Computed values

L12 PtAu3 by GGA-PBEsol => density of states N(E) averaged over approximately EF ± 0.4 eV 0.481 states/eV per atom, highest Γ-point phonon frequency of the simulation cell 169.2 cm^-1